1. amorphous HfO2 with 6.7 F per nm², reaction Ru(dmbd)(CO)3 → Ru(dmbd)(CO)2* + CO (Ru(dmbd)(CO)3 = tricarbonyl(2,3-dimethylbutadiene)ruthenium), 1.19 nm² cell, gas at 10 Pa: transition-state theory on rev-vdW-DF2//r²SCAN+rVV10 (remark: this method missed its lab check on sticking probabilities; one patch of a glass that a learned potential made; the slab has a lower form) log₁₀ of the net reaction rate per surface site (s⁻¹) at 150 °C, side reactions ignored -7.6, log₁₀ of the net reaction rate per surface site (s⁻¹) at 250 °C, side reactions ignored -6.5, log₁₀ of the net reaction rate per surface site (s⁻¹) at 350 °C, side reactions ignored -5.7, log₁₀ of the net reaction rate per surface site (s⁻¹) at 450 °C, side reactions ignored -5.1